With vdW-DF2, we obtain for TiBr₄ on an otherwise clean Co(0001) surface (adsorbed without dissociation, 1.19/nm²) a shortest bond from adsorbate Ti to surface Co of 2.16 Å.
Calculations on Ti(OMe)4 adsorbed on bare CoSi2(111), ending in a Si-Co-Si trilayer (coverage 0.91 per nm², intact) with rev-vdW-DF2 yield a shortest bond from adsorbate Ti to surface Co of 2.51 Å.